Calculated properties

LAK with a full core hole on r2SCAN geometries predicts that an O atom (neighbours Ga at 1.91 Å (which has 4 O), Ga at 2.12 Å (4 O), In at 2.15 Å (5 O), In at 2.57 Å (6 O); 2.4 Å from the defect) at an O vacancy (charge 0; the missing O was bonded to 2 In and 2 Ga; nearest metals In at 1.9 Å, Ga at 1.9 Å, Ga at 2.4 Å, In at 2.4 Å and In at 3.6 Å) in amorphous In-Ga-Zn oxide (In:Ga:Zn = 2:3:1) (1 eV broadening, energy scale calibrated to ZnO's measured peak) (remark: such values missed their lab check; a learned potential made the glass) has an onset of the O K-edge absorption (where the cross-section reaches 0.25 Mb) of 531.55 eV, a centroid of the O K-edge absorption (over 528 to 548 eV) of 537.94 eV, a peak energy of the O K-edge absorption (1st of 3 peaks) of 533.3 eV, a peak energy of the O K-edge absorption (2nd of 3 peaks) of 536.8 eV and a peak energy of the O K-edge absorption (3rd of 3 peaks) of 538.9 eV.